PBEsol+DMFT gives a neutral C vacancy (9-fold site) in CoZrC [#189] (27-atom supercell) a max. long-lived d moment (PM state) of 0.628 μB and a largest equal-time local magnetic moment of any d shell of 1.518 μB.
PBEsol+DMFT gives AlZnTi2 [#123] a max. long-lived d moment (PM state) of 0.364 μB, a largest equal-time local magnetic moment of any d shell of 1.714 μB and a quasiparticle mass enhancement of 1.401.
PBEsol+DMFT predicts that PdNi4AlP [P4/mmm] has a max. long-lived d moment (PM state) of 0.026 μB and a largest equal-time local magnetic moment of any d shell of 0.983 μB.
PBEsol+DMFT predicts that a neutral Mo vacancy in Fe4Mo [#87] (25-atom supercell) has a max. long-lived d moment (PM state) of 1.688 μB and a largest equal-time local magnetic moment of any d shell of 2.331 μB.
PBEsol+DMFT predicts that potassium manganese trichloride [#127] (remark: not the ground state) has a max. long-lived d moment (PM state) of 4.859 μB and a largest equal-time local magnetic moment of any d shell of 4.873 μB.
PBEsol+DMFT gives vanadium(II) selenide [#63] a max. long-lived d moment (PM state) of 2.898 μB and a largest equal-time local magnetic moment of any d shell of 3.047 μB.
PBEsol+DMFT gives PdNi2Ti [#123] a max. long-lived d moment (PM state) of 0.135 μB, a largest equal-time local magnetic moment of any d shell of 1.613 μB and a quasiparticle mass enhancement of 1.226.
PBEsol+DMFT gives Al3AuRh2Zr3 [#189] a max. long-lived d moment (PM state) of 0.050 μB, a largest equal-time local magnetic moment of any d shell of 1.220 μB and a quasiparticle mass enhancement of 1.028.
PBEsol+DMFT gives NiPdCo [#12] a max. long-lived d moment (PM state) of 1.524 μB, a largest equal-time local magnetic moment of any d shell of 1.857 μB and a quasiparticle mass enhancement of 3.552.
PBEsol+DMFT gives Na substituting for Sr in cubic perovskite SrFeO3 [Pm-3m] (1 in 7) a max. long-lived d moment (PM state) of 3.569 μB and a largest equal-time local magnetic moment of any d shell of 3.753 μB.
PBEsol+DMFT predicts that a Mo-on-Al substitution in magnesium aluminium oxide [#63] (1-in-12 replacement) has a max. long-lived d moment (PM state) of 2.754 μB and a largest equal-time local magnetic moment of any d shell of 2.919 μB.
PBEsol+DMFT gives Ni substituting for Cd in CdSiP2 [I-42d] (1 in 10) a max. long-lived d moment (PM state) of 0.182 μB and a largest equal-time local magnetic moment of any d shell of 0.903 μB.
PBEsol+DMFT gives a (100)-oriented film of Mo4W4Nb3 (thickness t ≈ 14 Å (ordered-cell indices)) a max. long-lived d moment (PM state) of 0.086 μB, a largest equal-time local magnetic moment of any d shell of 1.748 μB and a quasiparticle mass enhancement of 1.049.
PBEsol+DMFT predicts that Ni2Co3(11-20) surface [#166] (3.7 Å thick) has a max. long-lived d moment (PM state) of 1.425 μB, a largest equal-time local magnetic moment of any d shell of 1.822 μB and a quasiparticle mass enhancement of 3.492.
PBEsol+DMFT gives a Ge-on-Al substitution (12-fold site) in Al3CoMn2 [#123] (1-in-12 replacement) a max. long-lived d moment (PM state) of 2.174 μB and a largest equal-time local magnetic moment of any d shell of 2.708 μB.
PBEsol+DMFT gives F substituting for C in Nb2AlC MAX phase [P63/mmc] (1 in 8) a max. long-lived d moment (PM state) of 0.083 μB and a largest equal-time local magnetic moment of any d shell of 1.709 μB.
PBEsol+DMFT gives the (100) surface of TiV2N [P4/nmm] (7.5 Å film) a max. long-lived d moment (PM state) of 0.868 μB, a largest equal-time local magnetic moment of any d shell of 2.125 μB and a quasiparticle mass enhancement of 1.502.
PBEsol+DMFT predicts that Ga2Fe3(10-11) surface [#166] (8.3 Å thick) has a max. long-lived d moment (PM state) of 2.511 μB and a largest equal-time local magnetic moment of any d shell of 2.710 μB.
PBEsol+DMFT predicts that Mn2SSe2 [#166] has a max. long-lived d moment (PM state) of 3.828 μB and a largest equal-time local magnetic moment of any d shell of 3.967 μB.
PBEsol+DMFT gives neutral Ca on the Co site in Co4LaCa [#216] (24-atom supercell) a max. long-lived d moment (PM state) of 0.617 μB and a largest equal-time local magnetic moment of any d shell of 1.524 μB.
PBEsol+DMFT predicts that the (10-10) surface of Ni7Cu2 [P-62m] (11.7 Å film) has a max. long-lived d moment (PM state) of 0.534 μB, a largest equal-time local magnetic moment of any d shell of 1.035 μB and a quasiparticle mass enhancement of 2.642.
PBEsol+DMFT gives a Br-on-Se substitution (next to 1 Ag and 3 Cr) in ZnAgCr4Se8 [#119] (1-in-16 replacement) a max. long-lived d moment (PM state) of 3.318 μB and a largest equal-time local magnetic moment of any d shell of 3.525 μB.
PBEsol+DMFT predicts that a neutral Mn vacancy in YMnPt6 [P4/mmm] (32-atom cell) has a max. long-lived d moment (PM state) of 4.006 μB and a largest equal-time local magnetic moment of any d shell of 4.101 μB.
PBEsol+DMFT gives an In-on-Cr substitution in Ir3Cr [#221] (1-in-8 replacement) a max. long-lived d moment (PM state) of 1.221 μB and a largest equal-time local magnetic moment of any d shell of 2.338 μB.